Calculated properties

| crystal | symmetry | system | theory | remark | effective plasma frequency ωp from the DMFT optical spectral weight below 0.5 eV [eV] |
|---|---|---|---|---|---|
| DyFe2B6 | Immm | double counting: fixed, bands: r2scan, kelvin: 600, wavelength: 5000 | r2SCAN+DMFT at 600 K with a fixed double counting, paramagnetic, from the conductivity under 0.5 eV | - | 3.29 |
| DyFeSi3 | I4mm | double counting: fixed, bands: r2scan, kelvin: 600, wavelength: 5000 | r2SCAN+DMFT at 600 K with a fixed double counting, paramagnetic, from the conductivity under 0.5 eV | - | 3.65 |
| cubic Mo2MgO4 | Fd-3m | u: 4.2, double counting: following, bands: r2scan, kelvin: 600, wavelength: 633 | r2SCAN+DMFT at 600 K with U = 4.2 eV and no U on the anions, paramagnetic, from the conductivity under 0.5 eV | as a metal, which may be false | 3.37 |
| monoclinic FeMnAs2 | C2/m | double counting: fixed, bands: r2scan, kelvin: 600, wavelength: 5000 | r2SCAN+DMFT at 600 K with no U on the anions and a fixed double counting, paramagnetic, from the conductivity under 0.5 eV | - | 3.87 |
| monoclinic Ti2O3 | C2/c | u: 8.0, double counting: following, bands: r2scan, kelvin: 600, wavelength: 633 | r2SCAN+DMFT at 600 K with U = 8 eV and no U on the anions, paramagnetic, from the conductivity under 0.5 eV | as a metal, which may be false | 2.69 |
| V3N2 | R-3c | - | r2SCAN+DMFT at 600 K with no U on the anions, paramagnetic, from the conductivity under 0.5 eV | - | 4.03 |
| CuAu-I-type PdMn | - | double counting: fixed, bands: r2scan, kelvin: 600, wavelength: 5000 | r2SCAN+DMFT at 600 K with a fixed double counting, paramagnetic, from the conductivity under 0.5 eV | - | 3.94 |
| rhombohedral Ti3HfAlMg3N8 | R-3m | double counting: following, bands: r2scan, kelvin: 600, wavelength: 5000 | r2SCAN+DMFT at 600 K with no U on the anions, paramagnetic, from the conductivity under 0.5 eV | - | 3.02 |
| rhombohedral Ti9Mg7N16 | R-3m | - | r2SCAN+DMFT at 600 K with no U on the anions, paramagnetic, from the conductivity under 0.5 eV | - | 2.87 |
| Fe5AlS8 | R-3m | - | r2SCAN+DMFT at 600 K with no U on the anions and a fixed double counting, paramagnetic, from the conductivity under 0.5 eV | - | 3.13 |
| trigonal Ga2Fe6GeAsTe6 | P3m1 | double counting: fixed, bands: r2scan, kelvin: 600, wavelength: 5000 | r2SCAN+DMFT at 600 K with no U on the anions and a fixed double counting, paramagnetic, from the conductivity under 0.5 eV | - | 2.40 |
| VO2 | I4/m | double counting: following, bands: r2scan, kelvin: 600, wavelength: 633 | r2SCAN+DMFT at 600 K with no U on the anions, paramagnetic, from the conductivity under 0.5 eV | as a metal, which may be false | 1.32 |